Computed values

rSCAN predicts that rhombohedral AlSb (space group No. 166) (pressurized to 4 GPa) has an average DOS within approximately ±0.2 eV of the Fermi level of 0.479 states/eV per atom and an avg. Fermi velocity vF of 14.66 10⁵ m/s.